{"formula": "Si(100)-(2×1) with one Si–OH and one Si–H per dimer and all Si–OH sites along the same edge of the row", "case": "reaction O-H* + MoCl5 → O-MoCl4* + HCl, 1.18 nm² cell", "xc": "r2SCAN+rVV10", "remark": "other bonds change too", "r(Mo–O) for the bond formed, product structure [Å]": 2.37}
{"formula": "aminated monoclinic HfO2(001), with 3.8 bridging NH2 and 3.8 bridging OH per nm²", "case": "reaction MoOCl4 → MoOCl3* + Cl*, 1.06 nm² cell", "xc": "r2SCAN+rVV10", "remark": "the slab has a lower form", "r(Mo–O) for the bond formed, product structure [Å]": 1.91, "r(Cl–Hf) for the bond formed, product structure [Å]": 2.61}
{"formula": "hydroxylated hexagonal La2O3(0001) (10.0 OH/nm²)", "case": "reaction MoO2Cl2 → MoO2Cl* + Cl*, 1.20 nm² cell", "xc": "r2SCAN+rVV10", "remark": "other bonds change too; the product is barely a minimum; the slab has a lower form; the surface has many forms, and lower ones may exist", "r(Mo–O) for the bond formed, product structure [Å]": 1.86, "r(Cl–La) for the bond formed, product structure [Å]": 2.99}
{"formula": "GaN(0001) with θ(OH) = 0.75 and θ(H2O) = 0.25 per top-layer Ga atom", "case": "reaction Mo(CO)6 → Mo(CO)5* + CO, 1.05 nm² cell", "xc": "r2SCAN+rVV10", "remark": "the polar slab has an unscreened field; the slab has a lower form", "r(Mo–O) for the bond formed, product structure [Å]": 2.39}
{"formula": "amorphous SiO2 with 4.1 × 10¹⁴ F atoms/cm²", "case": "reaction MoOCl4 → MoOCl3* + Cl* (opening one of the surface's Si-O bonds), 1.45 nm² cell", "xc": "r2SCAN+rVV10", "remark": "one patch of a glass that a learned potential made; the slab has a lower form", "r(Mo–O) for the bond formed, product structure [Å]": 1.90, "r(Cl–Si) for the bond formed, product structure [Å]": 2.03}
{"formula": "OH-terminated wurtzite ZnO(0001) with a bridging hydroxyl density of 5.6 nm⁻²", "case": "reaction MoF6 → MoF5* + F*, 1.08 nm² cell", "xc": "r2SCAN+rVV10", "remark": "other bonds change too; the polar slab has an unscreened field", "r(Mo–O) for the bond formed, product structure [Å]": 1.73, "r(F–Zn) for the bond formed, product structure [Å]": 2.11}